Simulation summary

formula  symmetry  case  functional  remark  result
PtBaRb2O4  I-4m2, no. 119  -  HSE06  doubtful  calculated band-gap energy 0.47 eV
HfCa6O8  Fm-3m, no. 225  -  WC  doubtful: it includes the strain energy of another functional's geometry  ΔHf -3.39 eV atom⁻¹
ZrPtS3Se  Cm  -  r2SCAN+rVV10  -  lowest ω_opt(Γ) (< 0 if imaginary) 90.03 cm⁻¹
AlGaHf  Imma, no. 74  -  PBEsol  -  bulk modulus B0 126 GPa
Ti6O  P-31m, no. 162  (11-20) in-plane biaxial strain of +2%  r²SCAN  -  calculated band-gap energy 0.00 eV
PbCd5SSe5  R3, no. 146  in the unit cell of Cd5HgSSe5  PET-MAD-S 1.6 (machine-learned potential)  doubtful: a control may not isolate what it is meant to, or may not be quite as described; without LO-TO splitting  highest phonon wavenumber at q = 0 (without LO–TO splitting) 271 cm⁻¹
ZnSnSb2  I-42d  -  LAK  doubtful: it includes the strain energy of another functional's geometry  ΔHf -0.14 eV atom⁻¹
BaTlO6I  P312  -  r²SCAN  -  static dielectric constant 11.8
ordered Mg0.75Hg0.25Te  P-43m, no. 215  -  HSE06  -  calculated smallest valence-to-conduction band gap at the same k-point 1.954 eV
Sr3BaNa4As4  P-43m, no. 215  -  PBEsol  -  aggregate shear-wave velocity VS 2.096 km s⁻¹; θD from elastic constants 221.0 K
ZrPtPdZn  Imm2  on the lattice of ZrPtNiZn  r²SCAN  -  lowest ω_opt(Γ) (< 0 if imaginary) 108.8 cm⁻¹
Al2Ga2PSb3  Fmm2, no. 42  -  PBEsol  -  ΔHf -0.18 eV atom⁻¹
Al3AgNi2  Cmmm, no. 65  -  GAM  -  ΔHf -0.35 eV atom⁻¹
InB3P2Sb2  C2, no. 5  -  r²SCAN  without LO-TO splitting  highest phonon wavenumber at q = 0 (without LO–TO splitting) 665 cm⁻¹
Sc2N  R-3m, no. 166  -  HSE06  -  bulk modulus B0 109 GPa
Al2InPSb2  P3m1, no. 156  -  PBEsol  -  bulk modulus B0 56 GPa